Computed values

r2SCAN gives Ta2TiSi3C6 (#156) a formation energy of -0.13 eV per atom.

WC gives CrWRh10 (#8) (remark: doubtful: it includes the strain energy of another functional's geometry) a formation energy of -0.10 eV per atom.

MS-PBEl predicts that In7P2AsSb4 (#160) (remark: doubtful: it includes the strain energy of another functional's geometry) has a formation energy of -0.11 eV per atom.

PBEsol gives PtNi2 (#164) a formation energy of 0.01 eV per atom.